{"compound": "tetragonal Pd₅MnP", "space_group": "P4/mmm", "method": "r2SCAN meta-GGA", "principal component of the electric field gradient at the manganese site [×10²¹ V/m²]": -0.13, "Mn-site field-gradient asymmetry parameter": 0.00, "magnitude of C_Q(Mn) [MHz]": 0.998, "highest-frequency Mn NQR line [MHz]": 0.299, "principal component of the electric field gradient at the phosphorus site [×10²¹ V/m²]": 0.57, "P-site field-gradient asymmetry parameter": 0.00}
{"compound": "rhombohedral PdNi₃Cs₂F₁₂", "space_group": "R3̄m", "method": "r2SCAN+U", "energy above the convex hull [meV atom⁻¹]": 38, "calculated density [g cm⁻³]": 4.63}